Computed values

crystal & system & method & remark & Arrhenius parameter E$_{a}$ of molecular desorption at 250 °C [eV] & log10(k$_{des}$/s⁻¹) for molecular desorption at 150 °C & log10(k$_{des}$/s⁻¹) for molecular desorption at 250 °C & log10(k$_{des}$/s⁻¹) for molecular desorption at 350 °C \\
\hline
pristine TiN(100) & tricarbonyl(trimethylenemethane)ruthenium adsorbed on a full inhibitor layer of diethyl sulfide (bound by Et2S → C2H5S* + C2H5*; 2.2 per nm²), cell footprint 1.78 nm² & transition-state theory on rev-vdW-DF2//r2SCAN+rVV10 & not checked against measurements; its electronic state is in doubt; with estimated vibrations & 0.80 & 9.9 & 11.7 & 12.9 \\